Calculated properties

Formula & Case & Functional & Remark & Vacuum level shift relative to the unmodified surface, referenced to the electrostatic potential deep in the slab [eV] \\
\hline
I-covered InP(110) at a coverage of 4.1 I atoms/nm², starting from the clean surface & surface area of 1.47 nm² per cell & RPBE//r2SCAN+rVV10 & a rebuilt layer, which a real surface needn't reach; r2SCAN+rVV10 missed its lab check on level shifts & 0.85 \\
Si(111), with one H on each top Si atom, after adsorbing 3.5 H per nm² & 1.15 nm² cell & rev-vdW-DF2//r2SCAN+rVV10 & a rebuilt layer, which a real surface needn't reach; r2SCAN+rVV10 missed its lab check on level shifts & 0.00 \\
Ge(111), with one Cl on each top Ge atom, after adsorbing 2.4 O per nm² & 1.25 nm² cell & rev-vdW-DF2//r2SCAN+rVV10 & a rebuilt layer, which a real surface needn't reach; r2SCAN+rVV10 missed its lab check on level shifts & -0.06 \\
a rearranged form of amorphous Si3N4 with F and NH, after adsorbing 0.9 HF per nm² & 1.16 nm² cell & HSE06//r2SCAN+rVV10 & a rebuilt layer, which a real surface needn't reach; one patch of a glass that a learned potential made & -0.13 \\
surface obtained from clean α-Al$_2$O$_3$(1$\bar{1}$02) by exchanging 6.6 O/nm² for 2 F apiece & surface area of 1.22 nm² per cell & r2SCAN+rVV10 & a rebuilt layer, which a real surface needn't reach & 2.41 \\
initially bare SrO-terminated tetragonal SrTiO$_3$(001) surface with 2 Br in place of each of 5.0 O per nm² & surface area of 1.21 nm² per cell & RPBE//r2SCAN+rVV10 & a rebuilt layer, which a real surface needn't reach & 2.25 \\
AlN(10$\bar{1}$0) with OH singly capping each uppermost Al and H singly capping each uppermost N, at an adsorbed HCl loading of 6.5 per nm² & surface area of 0.93 nm² per cell & rev-vdW-DF2//r2SCAN+rVV10 & a rebuilt layer, which a real surface needn't reach; the starting surface has a lower form & -0.79 \\
initially bare GaN(10-10), after adsorbing 1.0 HBr per nm² & 0.99 nm² cell & r2SCAN+rVV10 & - & 0.44 \\
initially clean rutile GeO$_2$(110) with 8.4 O atoms per nm² each replaced by 2 F atoms & surface area of 1.07 nm² per cell & rev-vdW-DF2//r2SCAN+rVV10 & sensitive to the slab's thickness & 1.29 \\
diamond(111), with one H on each top C atom, after adsorbing 2.3 H per nm² & 0.88 nm² cell & HSE06//r2SCAN+rVV10 & a rebuilt layer, which a real surface needn't reach; r2SCAN+rVV10 missed its lab check on level shifts & -0.10 \\
initially bare wurtzite ZnO(10-10), after adsorbing 6.0 H per nm² & 1.34 nm² cell & HSE06//r2SCAN+rVV10 & - & 0.49 \\
rearranged fluorinated (0001) surface of hexagonal La$_2$O$_3$, with F, after uptake of 6.7 HF per nm² & surface area of 1.20 nm² per cell & RPBE//r2SCAN+rVV10 & a rebuilt layer, which a real surface needn't reach & -0.09 \\
HF/SnO$_2$(110) (rutile, 4.7 molecules nm⁻² adsorbed on the clean surface) & surface area of 1.29 nm² per cell & r2SCAN+rVV10 & sensitive to the slab's thickness & 0.22 \\
F-covered α-quartz SiO$_2$(0001) (9.7 F nm⁻²) with 0.7 HF nm⁻² adsorbed & surface area of 1.44 nm² per cell & r2SCAN+rVV10 & a rebuilt layer, which a real surface needn't reach & -0.05 \\
initially bare rutile TiO2(110), after replacing 1.7 O per nm² by S & surface area of 1.15 nm² per cell & r2SCAN+rVV10 & sensitive to the slab's thickness & 0.20 \\
fluorinated MgO(111) surface, 13.1 bridge-bonded F per nm², carrying 2.2 adsorbed HF per nm² & surface area of 0.92 nm² per cell & RPBE//r2SCAN+rVV10 & - & 0.57 \\
H-covered GaAs(110) at a coverage of 1.5 H atoms/nm², starting from the clean surface & surface area of 1.35 nm² per cell & RPBE//r2SCAN+rVV10 & r2SCAN+rVV10 missed its lab check on level shifts & -0.02 \\
initially bare 4H-SiC(11$\bar{2}$0) after adsorption of 3.7 F per nm² & surface area of 1.07 nm² per cell & r2SCAN+rVV10 & this method missed its lab check on level shifts & 0.55 \\